Computed values

Ba4Fe4MoO4(SO4)7 (No. 1) / r2SCAN+U / mean atomic volume 14 Å³ per atom